First-principles data

SnGeHfO6 (No. 149) / LAK / theoretical smallest direct gap: 2.584 eV
BeZn4Se4Te (No. 44) / GGA-PBEsol / m_e*: 0.12 m₀
Se2S (No. 5), -1.2% biaxial strain in the (010) plane / HSE06+D3(BJ) / theoretical bandgap energy: 2.10 eV
MgAg2Cu (No. 139), +2.4% biaxial strain in the (110) plane / HSE12s / DOS within ~0.2 eV of E_F: 0.256 states/eV per atom / average v_F: 14.55 10⁵ m/s / average in-plane normal stress (+ tensile, − compressive): 3.071 GPa
Hf2NbSe2Te4 (No. 156), +1% uniaxial strain along [11-20] / r2SCAN+D3(BJ) (remark: without LO-TO splitting) / maximum zone-center phonon frequency (no LO-TO splitting): 249 1/cm
Nb2RuMo (No. 12) / GGA-PBEsol / volume: 15.8 Å^3/atom
Be3Zn2O5 (No. 160) / r²SCAN / volume: 8.7 Å^3/atom
ordered AlP0.2As0.2Sb0.6 (No. 160) / r²SCAN / lattice parameter a: 4.197 Å / unit-cell parameter c: 51.57 Å / mass density: 3.839 g/cm^3 / ⟨d_NN⟩: 2.519 Å